near-interface O interstitial in SiO2/Si(111), located 2.9 Å inside the amorphous SiO2 layer from interface 1, coordinated by 1 O + 1 Si at charge 0 and by 2 Si at charge -2 by TASK (remark: one site in one model; includes a wider rearrangement of the stack; the same calculation in HSE06 missed its lab check) → effective U for charge state -1 -1.45 eV
4H-carborundum, (Sc_Si + C_i) complex, at the k site of the Si sublattice, magnetization 1 μB (charge state 0) and 0 μB (charge state -1), metastable geometry in charge state -1 by DD-r2SCAN + one-dimensional multiphonon theory with HSE06 coupling (remark: from an extrapolated curve; other routes probably dominate; such values missed their lab check badly, and real capture can be far faster) → hole-capture cross section of the -1 charge state at 300 K, direct multiphonon process 1.6e-21 cm²
amorphous indium-zinc oxide (1:5 In:Zn), nearest metal to an H on metal at interstitial H (charge -1) by LAK ΔSCF on r2SCAN geometries (remark: not checked against measurements; a learned potential made the glass; some sites aren't minima in HSE06; some sites include a lasting rearrangement of the glass; most sites probably have a lower form) → 1σ spread of the Zn 2p core-level binding-energy shift over 22 sites where that atom is Zn 0.28 eV
gallium mononitride (GaN), (In_Ga + H_i) complex, net magnetization 1 μB (q = 0), 0 μB (q = -1), metastable geometry for q = 0 by DFT (r2SCAN) (remark: one charge is never the lowest (negative U); the pair isn't bound at some charges; such values missed their lab check) → spectral width of the emission at T = 0 K (h⁺ capture, initial q = -1) 0.38 eV
acid hydrolysis of the Al–Sb bond in the AlSb cluster model Al(OH)2(H2O)-SbH2 by aqueous H3O⁺, hydrolytic pathway, 1 M etchant, 3 added explicit waters by B3LYP-D4/C-PCM (remark: this method missed its lab check; the metal has fewer neighbors than in many solids, so may react far more easily than its film; the metal may hold too few waters; ωB97M-V's barriers on metals are below measured ones) → Gibbs free energy increase at 25 °C between the two points that define the ωB97M-V barrier 53.4 kJ/mol
polar orthorhombic (Pca21) Hf0.25Zr0.75O2 with La on 6.25% of the cation sites and compensating vacancies on 1.56% of the O sites, stress-free, one quasi-random Zr23Hf7La2O63 cell by r2SCAN+rVV10 → direction-averaged clamped-strain static permittivity 25.1, static relative permittivity ε_r along the long axis a at constant strain 21.9, static dielectric tensor component ε_22 at constant strain 26.0, static dielectric tensor component ε_33 at fixed strain, with 3 along the polar axis c 27.3
ZnF2(110) slab, ligand transfer F* + B(CH3)3 → CH3* + BF(CH3)2, which hands CH3 to a top Zn atom (originally bonded to 5 F), surface area of 1.65 nm² per cell by rev-vdW-DF2//r2SCAN+rVV10 (remark: r2SCAN+rVV10 missed its lab check on barriers) → barrier height measured from the adsorbed state 0.91 eV, ΔE_TS (relative to the separated reactants) 0.31 eV, E_a,rev (from the adsorbed products) 0.48 eV, overall activation barrier including product desorption (maximum energy increase from any state to a subsequent one) 1.06 eV
orthorhombic antipolar Hf0.5Zr0.5O2 (space group No. 61, Pbca) containing europium on 6.25% of its cation sites and charge-balancing oxygen vacancies on 1.56% of its O sites, fully relaxed, single Hf15Zr15Eu2O63 SQS by DFT-PBEsol (remark: not checked against measurements) → minimum pseudocubic lattice parameter 5.028 Å, intermediate axis length of the pseudocubic unit cell 5.092 Å, longest pseudocubic lattice constant 5.251 Å